Compound & Space group & System & Theory & Remark & Result \\
\hline
La5InSe8 & I-4 & - & DFT-r2SCAN & - & ordinary refractive index 3.091; index of refraction for c-polarized light 3.026 \\
GaSnMoO6 & P4_2nm & - & r2SCAN+U and HSE06 & signs depend on the cell's orientation & piezoelectric stress constant (e15) -0.26 C/m2; piezoelectric stress constant (e31) -0.10 C/m2; piezoelectric stress constant (e33) -0.17 C/m2 \\
CaMgTe2 & R-3m & - & r2SCAN+rVV10 & - & formation enthalpy -1.44 eV/atom \\
Ca2W3O8 & Cm & at 300 K & r2SCAN+U & - & lattice contribution to the thermal conductivity along a within one grain of size 100 nm 3.7 W m⁻¹ K⁻¹; κ_L ∥ b (within one 100 nm grain) 6.7 W m⁻¹ K⁻¹; lattice thermal conductivity along the c axis within a single 100 nm grain 7.2 W m⁻¹ K⁻¹ \\
Ni(VO)2(PO4)2 & P21/c & - & r2SCAN+U & - & RMS atomic displacement (P, a axis, 298 K) 0.059 Å; square root of the b-axis mean-square displacement of P at 298 K 0.058 Å; rms displacement of P along c at 298 K 0.066 Å; RMS atomic displacement (O, a axis, 298 K) 0.089 Å; square root of the b-axis mean-square displacement of O at 298 K 0.083 Å; rms displacement of O along c at 298 K 0.091 Å \\
Cs2Sr2BiSb & P4mm & - & r2SCAN+rVV10 & - & phonon free energy at 50 K 10 meV/atom; phonon free energy at 100 K -1 meV/atom; phonon free energy at 200 K -40 meV/atom; phonon free energy at 298 K -91 meV/atom; phonon free energy at 600 K -293 meV/atom; phonon free energy at 1000 K -621 meV/atom \\
MnAs2S4 & C2/m & - & r2SCAN+rVV10 & without LO-TO splitting & maximum zone-center phonon frequency (no LO-TO splitting) 375 cm⁻¹ \\
nickel monophosphide (NiP) & Pbca & conduction-band electrons & HSE06 + spin-orbit coupling & - & S at carrier concentration 1e+18 cm⁻³ and T = 900 K -5 μV/K; S at carrier concentration 1e+19 cm⁻³ and T = 900 K -5 μV/K; S at carrier concentration 1e+20 cm⁻³ and T = 900 K -6 μV/K; S at carrier concentration 1e+21 cm⁻³ and T = 900 K -14 μV/K \\
DyAl3(BO3)4 & R32 & at 600 K & DFT-r2SCAN & - & lattice contribution to the thermal conductivity along a within one grain of size 100 nm 4.8 W m⁻¹ K⁻¹; κ_L ∥ b (within one 100 nm grain) 4.8 W m⁻¹ K⁻¹; lattice thermal conductivity along the c axis within a single 100 nm grain 4.4 W m⁻¹ K⁻¹ \\
MgTiRhAl & F-43m & at 600 K & DFT-r2SCAN & - & 50% quantile of the κ_L-weighted phonon frequency distribution 83 cm⁻¹; 90% quantile of the κ_L-weighted phonon frequency distribution 214 cm⁻¹ \\
BaCaMnTe3 & Pnma & at 300 K & r2SCAN+rVV10 & - & size of cubic forces relative to harmonic forces in per cent for classical thermal motion 22; 100 × τ_4ph⁻¹/τ_total⁻¹ for heat-carrying modes 10; coherences' conductivity κ_C as a percentage of total lattice thermal conductivity 18 \\
BaAg2SnSe3S & P1 & - & DFT-r2SCAN & - & NLO coefficient d_powder 15.2 pm/V; largest nonlinear optical coefficient d with fundamental and second harmonic polarised in the same direction 23.7 pm/V; nonlinear optical Miller delta δ_M 0.074 pm/V \\